cubic PbRuO$_{3}$ (Pm$\bar{3}$m, No. 221) by MACE-MPA-0 (machine-learned potential) → ΔE$_{f}$ -1.04 eV per atom
monoclinic Mo$_{6}$C$_{5}$ (C2/m, No. 12) by DFT (PBE) → ΔE$_{f}$ -0.03 eV per atom
monoclinic Mn2TiMoO7 (Cm, no. 8) by DFT (PBEsol) → ΔE$_{f}$ -2.10 eV per atom
orthorhombic Ta$_{2}$O$_{5}$ (Pmmn, No. 59) by revPBE (remark: doubtful: it includes the strain energy of another functional's geometry) → ΔE$_{f}$ -2.71 eV per atom [experiment: Ta2O5 (phase not stated): formation enthalpy = -2090 kJ/mol (298 K)]
orthorhombic Au$_{4}$GeSiSb$_{4}$ (Amm2, No. 38) by DFT (PBE) (remark: doubtful: it includes the strain energy of another functional's geometry) → ΔE$_{f}$ 0.15 eV per atom
rhombohedral FeNiSi$_{4}$ (R$\bar{3}$m, No. 166) by DFT (PBEsol) → ΔE$_{f}$ -0.48 eV per atom
orthorhombic PdNi (Pmmn, No. 59), ferromagnetic by DFT (r2SCAN) (remark: doubtful: it includes the strain energy of another functional's geometry) → ΔE$_{f}$ 0.04 eV per atom
tetragonal ScOBiS$_{2}$ (P4/nmm, No. 129) by DFT (PBE) (remark: doubtful: it includes the strain energy of another functional's geometry) → ΔE$_{f}$ -1.53 eV per atom
delafossite CuAlO$_{2}$ (R$\bar{3}$m, No. 166) by MACE-MPA-0 (machine-learned potential) → ΔE$_{f}$ -2.21 eV per atom
tetragonal La$_{2}$ScAlO$_{6}$ (P4/mbm, No. 127) by SevenNet-l3i5 (machine-learned potential) → ΔE$_{f}$ -3.38 eV per atom
tetragonal CsKPb$_{2}$I$_{6}$ (P4/mmm, No. 123) by DFT (LDA) (remark: doubtful: it includes the strain energy of another functional's geometry) → ΔE$_{f}$ -1.20 eV per atom
rhombohedral HfMoCSi (R3m, No. 160) by PET-OMat-S (machine-learned potential) → ΔE$_{f}$ -0.39 eV per atom
Hf3Zr2N5 (C2/m) by DFT (PBEsol) (remark: doubtful: it includes the strain energy of another functional's geometry) → ΔE$_{f}$ -1.96 eV per atom
rhombohedral Ga$_{2}$NP (R3m, No. 160) by DFT (PBE) → ΔE$_{f}$ -0.18 eV per atom
Zn2SeTe (Pm) by DFT (PBE) (remark: doubtful: it includes the strain energy of another functional's geometry) → ΔE$_{f}$ -0.49 eV per atom
monoclinic ordered PbGe$_{0.5}$Si$_{2.5}$ (Cm, No. 8) by LAK (remark: doubtful: it includes the strain energy of another functional's geometry) → ΔE$_{f}$ 0.34 eV per atom